Boltzmann equation in r2SCAN, with Ag's mass set to 23 run on AgCu2PSe4 (No. 121), temperature: 300, mass of: Ag, mass: 23.0 finished: r²SCAN BTE mode-averaged phonon linewidth normalized by frequency at room temperature with mass substitution on one element = 8.47 %
Boltzmann equation in r2SCAN, with Te's mass set to 32 run on Cs2Al2CH2Te3 (No. 13), temperature: 300, mass of: Te, mass: 32.0 finished: r²SCAN BTE mode-averaged phonon linewidth normalized by frequency at room temperature with mass substitution on one element = 11.69 %
Boltzmann equation in r2SCAN, with Li's mass set to 23 run on lithium vanadium disulfide (No. 194), temperature: 300, mass of: Li, mass: 23.0 finished: r²SCAN BTE mode-averaged phonon linewidth normalized by frequency at room temperature with mass substitution on one element = 1.73 %, relative coherence contribution to the lattice thermal conductivity at room temperature (BTE, r2SCAN, one element's mass changed) = 2.06 %, 4-phonon to total scattering rate ratio τ_4ph⁻¹/τ_tot⁻¹ for heat-carrying modes with one element's mass rescaled (phonon BTE, r2SCAN, 300 K) = 14.5 %, phonon mean free path at 50% cumulative lattice thermal conductivity at room temperature (BTE, r2SCAN, one element's mass changed) = 19.1 nm
Boltzmann equation in r2SCAN, with P's mass set to 8 run on skutterudite iridium triphosphide (No. 204), temperature: 300, mass of: P, mass: 8.0 finished: r²SCAN BTE mode-averaged phonon linewidth normalized by frequency at room temperature with mass substitution on one element = 0.23 %, 4-phonon to total scattering rate ratio τ_4ph⁻¹/τ_tot⁻¹ for heat-carrying modes with one element's mass rescaled (phonon BTE, r2SCAN, 300 K) = 2.1 %, phonon mean free path at 50% cumulative lattice thermal conductivity at room temperature (BTE, r2SCAN, one element's mass changed) = 829.0 nm
Boltzmann equation in r2SCAN, with Tl's mass set to 115 run on TlInS2 (R-3m), temperature: 300, mass of: Tl, mass: 115.0 finished: r²SCAN BTE mode-averaged phonon linewidth normalized by frequency at room temperature with mass substitution on one element = 9.52 %
Boltzmann equation in r2SCAN+rVV10, with Ni's mass set to 193.2 run on NiPtSe2Br2 (No. 164), temperature: 300, mass of: Ni, mass: 193.2 finished: r²SCAN BTE mode-averaged phonon linewidth normalized by frequency at room temperature with mass substitution on one element = 0.92 %, relative coherence contribution to the lattice thermal conductivity at room temperature (BTE, r2SCAN, one element's mass changed) = 0.51 %, 4-phonon to total scattering rate ratio τ_4ph⁻¹/τ_tot⁻¹ for heat-carrying modes with one element's mass rescaled (phonon BTE, r2SCAN, 300 K) = 8.9 %, phonon mean free path at 50% cumulative lattice thermal conductivity at room temperature (BTE, r2SCAN, one element's mass changed) = 88.2 nm
Boltzmann equation in r2SCAN, with V's mass set to 58.7 run on Mg2VO3 (P-3m1), temperature: 300, mass of: V, mass: 58.7 finished: r²SCAN BTE mode-averaged phonon linewidth normalized by frequency at room temperature with mass substitution on one element = 0.70 %, relative coherence contribution to the lattice thermal conductivity at room temperature (BTE, r2SCAN, one element's mass changed) = 1.02 %, 4-phonon to total scattering rate ratio τ_4ph⁻¹/τ_tot⁻¹ for heat-carrying modes with one element's mass rescaled (phonon BTE, r2SCAN, 300 K) = 9.8 %, phonon mean free path at 50% cumulative lattice thermal conductivity at room temperature (BTE, r2SCAN, one element's mass changed) = 30.7 nm